Computed values

According to MACE-MPA-0 (machine-learned potential), ordered In0.4Ga0.2Al0.4P (I-4m2) has a mean atomic volume of 23.0 Å3/atom.
According to PBEsol, K2Na2MgZn3P4 (Fmm2) (+3% uniaxial strain along [100]) has a mean atomic volume of 21.3 Å3/atom.
According to r2SCAN, ordered Mg0.5Zn0.5O (Pmmn) (+1.5% isotropic strain within the (100) plane) has a mean atomic volume of 9.7 Å3/atom.
According to PBEsol, InB4N5 (I-4m2) has a mean atomic volume of 7.3 Å3/atom.
At the PBEsol level, Hf2Bi (I4/mmm) shows a mean atomic volume of 22.8 Å3/atom.
At the PBEsol level, chalcopyrite-type CuPN2 shows a mean atomic volume of 9.5 Å3/atom.
At the HSE06 level, InGa2BPN3 (Cm) shows a mean atomic volume of 12.6 Å3/atom.
According to PBEsol, Pt4Mg3In5 (P-43m) has a mean atomic volume of 21.0 Å3/atom.
According to PET-OMAD-S (machine-learned potential), In4GaP3Sb2 (R3m) (+0.8% biaxial strain in the (11-20) plane) has a mean atomic volume of 28.0 Å3/atom.
At the SOGGA level, Co2Ni2GePb (P4mm) shows a mean atomic volume of 13.3 Å3/atom.
According to PET-OMat-S (machine-learned potential), Zr2Ti2PdPt3Si4 (Fmm2) has a mean atomic volume of 18.1 Å3/atom.
At the PET-MAD-S 1.6 (machine-learned potential) level, InAl2NP2 (Imm2) shows a mean atomic volume of 18.3 Å3/atom.